{"compound": "cubic LiIrZn2", "space_group": "No. 225", "method": "r2SCAN", "formation energy [eV/atom]": -0.37}